Calculated properties

Formula, Space group, Theory, Remark, Result
monoclinic IrP6Rh, "C2/m, No. 12", HSE06 hybrid DFT, -, computed lowest direct bandgap 0.51 eV; bandgap calculated with spin–orbit coupling (SOC) 0.28 eV; computed E_g^dir (with SOC) 0.54 eV
hexagonal Dy2F2OSe, "P63/m, No. 176", HSE06 hybrid DFT, 4f levels left out, computed lowest direct bandgap 3.85 eV
K3Bi2(AsO4)3, C2/c, HSE06 hybrid DFT, -, computed lowest direct bandgap 4.95 eV; bandgap calculated with spin–orbit coupling (SOC) 4.25 eV; computed E_g^dir (with SOC) 4.25 eV
triclinic C8H9BO5, "P-1, No. 2", HSE06 hybrid DFT, -, computed lowest direct bandgap 4.29 eV; bandgap calculated with spin–orbit coupling (SOC) 4.25 eV
orthorhombic NbO6TeTl, "Ima2, No. 46", HSE06 hybrid DFT, -, computed lowest direct bandgap 4.40 eV; bandgap calculated with spin–orbit coupling (SOC) 4.14 eV; computed E_g^dir (with SOC) 4.40 eV
triclinic C17H17N3OS, "P-1, No. 2", HSE06 hybrid DFT, -, computed lowest direct bandgap 3.00 eV; bandgap calculated with spin–orbit coupling (SOC) 2.97 eV
monoclinic Cd2F8PbZn, "P2/m, No. 10", HSE06 hybrid DFT, -, computed lowest direct bandgap 5.26 eV; bandgap calculated with spin–orbit coupling (SOC) 4.74 eV; computed E_g^dir (with SOC) 5.09 eV
monoclinic C8H12FeKN8, "C2/c, No. 15", HSE06 hybrid DFT, -, computed lowest direct bandgap 3.08 eV
C8H6Br4, P-1, HSE06 hybrid DFT, -, computed lowest direct bandgap 4.06 eV; bandgap calculated with spin–orbit coupling (SOC) 3.87 eV
monoclinic Cd2Cl8InTl, "C2/m, No. 12", HSE06 hybrid DFT, -, computed lowest direct bandgap 3.89 eV; bandgap calculated with spin–orbit coupling (SOC) 3.58 eV; computed E_g^dir (with SOC) 3.87 eV
InAlTe3, Cc, GW (G0W0 from r2SCAN), -, computed lowest direct bandgap 2.13 eV; Z(VBM) 0.76; quasiparticle weight at the conduction band minimum 0.78; bandgap calculated with spin–orbit coupling (SOC) 1.77 eV; computed E_g^dir (with SOC) 1.98 eV
triclinic F8KMoSn2, "P-1, No. 2", HSE06 hybrid DFT, -, computed lowest direct bandgap 3.66 eV